First-principles data

CeTa₃O₉ (space group #12) / r2SCAN+U / largest on-site spin moment (sphere-integrated): 0.94 μ_B
YScMgCo (space group #99) / DFT-r2SCAN / Y 4d projected DOS at the Fermi level (states/eV per Y atom): 0.34 / Sc 3d projected DOS at the Fermi level (states/eV per Sc atom): 0.36 / Co 3d projected DOS at the Fermi level (states/eV per Co atom): 0.076
MgZnSn₂ (space group #123) / DFT-r2SCAN / volume: 22.2 Å³ per atom
ScGa₂Al₃ (space group #15) / DFT-r2SCAN / reflectance (λ = 450 nm): 70 % / reflectance (λ = 550 nm): 70 % / reflectance (λ = 633 nm): 70 % / reflectance (λ = 650 nm): 70 %
Li8ZrO6 (space group R-3) / DFT-r2SCAN / average net Bader charge per Li atom: 0.88 e / average net Bader charge per Zr atom: 2.59 e / average net Bader charge per O atom: -1.60 e
tetragonal BaPbO₃ / DFT-r2SCAN / Pb–O nearest-neighbor distance: 2.17 Å / Ba–O nearest-neighbor distance: 2.77 Å
NbNiP2 (space group Pnma) / DFT-r2SCAN (remark: metallic, and in good metals electrons carry most of the heat) / κe (Wiedemann–Franz, 300 K): 19 W/(m K) / K/G: 1.73 / longitudinal wave velocity: 7.10 km s⁻¹ / transverse sound velocity: 4.05 km s⁻¹ / Debye sound velocity vD: 4.50 km s⁻¹ / Debye temperature TD: 560 K / κph,min: 1.5 W/(m K)
NiMn₂Se₄ (space group #12) / DFT-r2SCAN / d ln M/d ln V: 0.57 / bulk modulus (K): 65.4 GPa
TlCrBrCl₂ (space group #123) / r2SCAN+U+rVV10 / real part of the relative permittivity at 633 nm: 2.3 / imaginary part of the dielectric constant at a wavelength of 633 nm: 0.21
Cs₄Rb₂SbAs (space group #187) / r2SCAN+rVV10 / main component Vzz of the EFG tensor at Sb: 2.56 ×10²¹ V/m² / antimony electric field gradient (EFG) asymmetry parameter: 0.00 / magnitude of CQ(Sb): 33.6 MHz / maximum antimony nuclear quadrupole resonance (NQR) frequency: 10.1 MHz / main component Vzz of the EFG tensor at As: -0.90 ×10²¹ V/m² / arsenic electric field gradient (EFG) asymmetry parameter: 0.00
KVHBP₂O₉ (space group #2) / r2SCAN+U / energy above the convex hull: 0.0 meV per atom / density: 2.97 g/cm³
SiSe (space group C2) / r2SCAN+rVV10 / volume-specific absorption cross-section σ_abs/V of a small sphere in H₂O (400–700 nm): 3.2 μm²/μm³ / volume-specific absorption cross-section σ_abs/V of a small sphere in H₂O (700–1350 nm): 1.4 μm²/μm³